First-principles data

free-standing rutile (P42/mnm) TiO₂(110) slab with 6 cation layers, 2x1 cell, bare film, Ge-doped at 1 Ti sites, cell area 38 Å², dopants at the surface cation sites | r2SCAN on r2SCAN+rVV10 geometries (remark: the same calculation in r2SCAN+rVV10 missed its lab check) | segregation energy from the film's middle (negative if favorable) -0.067 eV per Ge